{"compound": "Hf2Ga3", "space_group": "Cmcm", "method": "r²SCAN+rVV10", "ΔEf [eV atom⁻¹]": -0.49}
{"compound": "ordered Mg₀.₅Cd₀.₅S₀.₇₅Se₀.₂₅", "space_group": "No. 160", "method": "DFT-HSE06", "ΔEf [eV atom⁻¹]": -1.12}
{"compound": "IrTaGe", "space_group": "No. 111", "method": "PET-OMat-S (machine-learned potential)", "ΔEf [eV atom⁻¹]": -0.38}
{"compound": "C₂₀H₁₄P₂O₂", "space_group": "No. 2", "method": "SOGGA11", "remark": "doubtful: it includes the strain energy of another functional's geometry", "ΔEf [eV atom⁻¹]": 0.00}
{"compound": "Al₂Rh₅U", "space_group": "No. 139", "method": "DFT-HSE06", "remark": "doubtful: it includes the strain energy of another functional's geometry", "ΔEf [eV atom⁻¹]": -1.06}
{"compound": "VNb₃S₁₀", "space_group": "No. 6", "method": "rev-vdW-DF2", "ΔEf [eV atom⁻¹]": -0.80}
{"compound": "TaVS2Se2", "space_group": "R3m", "method": "optB88-vdW", "remark": "doubtful: it includes the strain energy of another functional's geometry", "ΔEf [eV atom⁻¹]": -1.05}
{"compound": "MnHf₄", "space_group": "No. 87", "method": "r²SCAN+rVV10", "ΔEf [eV atom⁻¹]": 0.00}
{"compound": "AlIrVLi", "space_group": "No. 216", "method": "SCAN+rVV10", "ΔEf [eV atom⁻¹]": -0.78}
{"compound": "Au4Ga3Pb3", "space_group": "P3m1", "method": "AM05", "ΔEf [eV atom⁻¹]": -0.05}
{"compound": "Zr₅Fe₄Si₃", "space_group": "No. 5", "method": "DFT-PBEsol", "ΔEf [eV atom⁻¹]": -0.15}
{"compound": "Cd2V3O8", "space_group": "C2/m", "method": "DFT-HSE06", "remark": "doubtful: it includes the strain energy of another functional's geometry", "ΔEf [eV atom⁻¹]": -2.21}
{"compound": "SnCaBaO₄", "space_group": "No. 36", "method": "GAM", "ΔEf [eV atom⁻¹]": -2.07}
{"compound": "Ti2FeRuCo2Al2", "space_group": "P-4m2", "method": "DFT-HSE06", "ΔEf [eV atom⁻¹]": -0.57}
{"compound": "GaLaOSe₂", "space_group": "No. 129", "method": "WC", "remark": "doubtful: it includes the strain energy of another functional's geometry", "ΔEf [eV atom⁻¹]": -1.88}
{"compound": "Au2PdIn", "space_group": "I4/mmm", "method": "DFT-HSE06", "ΔEf [eV atom⁻¹]": -0.36}
{"compound": "CrVNb₂", "space_group": "No. 123", "method": "DFT-HSE06", "ΔEf [eV atom⁻¹]": 0.30}
{"compound": "Zr6VCrMn8", "space_group": "I4/mmm", "method": "PET-OMat-S (machine-learned potential)", "ΔEf [eV atom⁻¹]": -0.04}
{"compound": "PbHg3Te4", "space_group": "Amm2", "method": "vdW-DF", "ΔEf [eV atom⁻¹]": -0.17}
{"compound": "AlGa₄InP₆", "space_group": "No. 25", "method": "DFT-HSE06", "ΔEf [eV atom⁻¹]": -0.50}
{"compound": "CuAu₂Sc₃", "space_group": "No. 164", "method": "MACE-MPA-0 (machine-learned potential)", "ΔEf [eV atom⁻¹]": -0.63}
{"compound": "Tl₂IrPO₈", "space_group": "No. 65", "method": "DFT-PBEsol", "ΔEf [eV atom⁻¹]": -1.01}
{"compound": "PdMoTi₂", "space_group": "No. 123", "method": "revTPSS", "ΔEf [eV atom⁻¹]": -0.42}
{"compound": "ordered In₀.₅Al₀.₅P₀.₅As₀.₅", "space_group": "No. 31", "method": "MACE-MPA-0 (machine-learned potential)", "ΔEf [eV atom⁻¹]": -0.38}
{"compound": "NiFe₃Mn₄", "space_group": "No. 115", "method": "DFT-r2SCAN", "remark": "doubtful: it includes the strain energy of another functional's geometry", "ΔEf [eV atom⁻¹]": 0.41}
{"compound": "AgCrZr₂", "space_group": "No. 123", "method": "WC", "remark": "doubtful: it includes the strain energy of another functional's geometry", "ΔEf [eV atom⁻¹]": 0.02}
{"compound": "RuVTi₂N₄", "space_group": "No. 187", "method": "RPA@r²SCAN", "ΔEf [eV atom⁻¹]": -0.80}
{"compound": "SnInO₃", "space_group": "No. 162", "method": "PBEsol+D3", "remark": "doubtful: it includes the strain energy of another functional's geometry", "ΔEf [eV atom⁻¹]": -1.49}
{"compound": "MgCuRbS₂", "space_group": "No. 67", "method": "DFT-r2SCAN", "ΔEf [eV atom⁻¹]": -1.20}
{"compound": "SnHg₄S₃Te₂", "space_group": "No. 160", "method": "rev-vdW-DF2", "ΔEf [eV atom⁻¹]": -0.13}
{"compound": "HfMgO₃", "space_group": "No. 99", "method": "DFT-PBEsol", "ΔEf [eV atom⁻¹]": -2.96}
{"compound": "La4Tl2O", "space_group": "I4/mmm", "method": "MACE-MPA-0 (machine-learned potential)", "ΔEf [eV atom⁻¹]": -1.09}